Q: What does PBE give for ZnSiO₃ ilmenite (under uniaxial strain of +1.5% in the [11̄00] direction, other dimensions fixed)?
A: The energy relative to the unstrained cell is 2.549 meV/atom and the uniaxial stress, positive in tension is 5.749 GPa.

Q: What does LDA give for CdZnTe₂ (R3̄m)?
A: The density of states within about 0.2 eV of the Fermi level is 0.469 states/eV per atom and the mean Fermi velocity is 6.049 10⁵ m/s.